Computed values

## Al vacancy near the interface of Si3N4 on the polar faces of Al0.25Ga0.75N, 3.9-Å depth in Al0.25Ga0.75N relative to interface 2, (000-1) (N-polar) Al0.25Ga0.75N face adjoining Si3N4, bonded to 4 N atoms
HSE06 hybrid DFT results
remark: one site in one model
total spin magnetisation in charge state -2: 1 Bohr magnetons
shortest N···N separation across the vacancy, charge state -2: 3.44 Å
largest Hirshfeld atomic magnetic moment, on N, in charge state -2: 0.74 Bohr magnetons

## near-interface oxygen interstitial in SiO2/4H-SiC(11-20), d = 0.8 Å from interface 1 into a-SiO2, bonding: 2 Si (q = +1), 2 Si (q = -2)
HSE06 hybrid DFT results
remark: one site in one model; its rebonding leaves an atom further out short of a bond; the defect moves or rebonds away from this site; its depth differs with its charge
total spin magnetisation in charge state -1: 1 Bohr magnetons
O–Si bond length, the shortest bond of the O atom, in charge state -1: 1.583 Å
IAO charge of the O atom, charge state -1: -0.93 e
largest Hirshfeld atomic magnetic moment, on C, in charge state -1: 0.58 Bohr magnetons